{"compound": "pristine W(110) after an uptake of 10.6 O atoms nm⁻²", "system": "recoil ejection of W from the surface, θ = 0° kick along the outward normal to W, 17.97 eV, anchored by 10 W-W and 3 W-O bonds, 1.16 Å below the highest atom, 0.85 nm² cell, 0 K, single trajectory", "method": "r2SCAN molecular dynamics", "m(W) within the atomic spheres at t = 107.4 fs [μB]": 3.91, "m(W) within the atomic spheres at t = 132.34 fs [μB]": 4.14, "m(W) within the atomic spheres at t = 164.15 fs [μB]": 4.38, "m(W) within the atomic spheres at t = 198.2 fs [μB]": 4.44, "m(W) within the atomic spheres at t = 233.77 fs [μB]": 4.50}